Calculations on Mo2WTi2Ta [P4/mmm, no. 123] with DFT-r2SCAN yield an elastic constant C33 of 265.1 GPa, an elastic constant C44 of 18.99 GPa, an energy of mixing from TaW3Mo2 and TaTi3Mo2 in the P4/mmm structure of 46.27 meV/atom, a Poisson's ratio (Hill average) of 0.423, a longitudinal speed of sound in a polycrystal of 4.693 km/s and a transverse speed of sound in a polycrystal of 1.710 km/s.
With DFT-r2SCAN, we obtain for Fe6MnGe6 [P6/mmm, no. 191] (remark: doubtful) a lowest optical phonon at the zone centre (negative if imaginary) of 65.58 cm⁻¹.